DFT results

RPBE predicts that Au diffusion along the Σ5 (310)[001] symmetric tilt grain boundary in fcc Rh (remark: the same calculation in r2SCAN missed its lab check; may depend on the cell's width) has an activation energy including any defect formation (along [001]) of 1.78 eV, an activation energy including any defect formation (along [1-30]) of 1.95 eV, an activation energy in the easiest direction minus the bulk's of -1.42 eV and an activation energy in the easiest direction minus the bulk's, plus the segregation energy of -2.01 eV.